Calculated properties

MoVTaO₈ in Cm (+1% uniaxial strain along [001]) was studied in DFT-r2SCAN, where its volume equals 13.4 Å³ per atom.